Formula	Space group	Functional	Y 4d orbital occupancy per atom	Occupied Y 4d band center relative to the Fermi level [eV]	Cu 3d orbital occupancy per atom	Occupied Cu 3d band center relative to the Fermi level [eV]
Cu4Mg9Y11	Cmmm	r2SCAN	2.4	-1.31	9.7	-3.37